Crystal, Symmetry, Method, Result
RhHfSi, Pnma, r²SCAN, imaginary dielectric function ε_2 (interband only) at 3 eV 15; imaginary dielectric function ε_2 (interband only) at 5 eV 8.4
CoY₂Si₃, P6/mmm, r²SCAN, imaginary dielectric function ε_2 (interband only) at 0.5 eV 47; imaginary dielectric function ε_2 (interband only) at 0.75 eV 35; imaginary dielectric function ε_2 (interband only) at 1 eV 23; imaginary dielectric function ε_2 (interband only) at 1.25 eV 16; imaginary dielectric function ε_2 (interband only) at 1.5 eV 17; imaginary dielectric function ε_2 (interband only) at 2 eV 14
CuMn₂Zr₃, P4/mmm, r²SCAN, imaginary dielectric function ε_2 (interband only) at 0.5 eV 65; imaginary dielectric function ε_2 (interband only) at 0.75 eV 49; imaginary dielectric function ε_2 (interband only) at 1 eV 32; imaginary dielectric function ε_2 (interband only) at 1.25 eV 25; imaginary dielectric function ε_2 (interband only) at 1.5 eV 21; imaginary dielectric function ε_2 (interband only) at 2 eV 15
Ni₄Th₃Si₄, Immm, r²SCAN, imaginary dielectric function ε_2 (interband only) at 3 eV 14; imaginary dielectric function ε_2 (interband only) at 5 eV 11
Al₂Rh₃Sc, P4/mmm, r²SCAN, imaginary dielectric function ε_2 (interband only) at 0.5 eV 51; imaginary dielectric function ε_2 (interband only) at 0.75 eV 39; imaginary dielectric function ε_2 (interband only) at 1 eV 32; imaginary dielectric function ε_2 (interband only) at 1.25 eV 28; imaginary dielectric function ε_2 (interband only) at 1.5 eV 21; imaginary dielectric function ε_2 (interband only) at 2 eV 14
Ti3IrSe8, R-3m, r2SCAN+rVV10, imaginary dielectric function ε_2 (interband only) at 0.5 eV 3.9; imaginary dielectric function ε_2 (interband only) at 0.75 eV 7.9; imaginary dielectric function ε_2 (interband only) at 1 eV 14; imaginary dielectric function ε_2 (interband only) at 1.25 eV 11; imaginary dielectric function ε_2 (interband only) at 1.5 eV 8.9; imaginary dielectric function ε_2 (interband only) at 2 eV 12
Sn₄Mg₇La₃, C2/m, r²SCAN, imaginary dielectric function ε_2 (interband only) at 3 eV 16; imaginary dielectric function ε_2 (interband only) at 5 eV 6.6
AuPd₃Te₆, R3, r2SCAN+rVV10, imaginary dielectric function ε_2 (interband only) at 3 eV 7.2; imaginary dielectric function ε_2 (interband only) at 5 eV 5.1
AlTi₂B₆, P6/mmm, r²SCAN, imaginary dielectric function ε_2 (interband only) at 0.5 eV 17; imaginary dielectric function ε_2 (interband only) at 0.75 eV 25; imaginary dielectric function ε_2 (interband only) at 1 eV 32; imaginary dielectric function ε_2 (interband only) at 1.25 eV 30; imaginary dielectric function ε_2 (interband only) at 1.5 eV 25; imaginary dielectric function ε_2 (interband only) at 2 eV 21
Ti2RuZn, P4/mmm, r²SCAN, imaginary dielectric function ε_2 (interband only) at 0.5 eV 15; imaginary dielectric function ε_2 (interband only) at 0.75 eV 31; imaginary dielectric function ε_2 (interband only) at 1 eV 41; imaginary dielectric function ε_2 (interband only) at 1.25 eV 37; imaginary dielectric function ε_2 (interband only) at 1.5 eV 32; imaginary dielectric function ε_2 (interband only) at 2 eV 27
Sn₂Ti₆C, Fm3̄m, r²SCAN, imaginary dielectric function ε_2 (interband only) at 0.5 eV 118; imaginary dielectric function ε_2 (interband only) at 0.75 eV 29; imaginary dielectric function ε_2 (interband only) at 1 eV 30; imaginary dielectric function ε_2 (interband only) at 1.25 eV 22; imaginary dielectric function ε_2 (interband only) at 1.5 eV 22; imaginary dielectric function ε_2 (interband only) at 2 eV 18
MgZrCoPt, F-43m, r²SCAN, imaginary dielectric function ε_2 (interband only) at 3 eV 15; imaginary dielectric function ε_2 (interband only) at 5 eV 7.9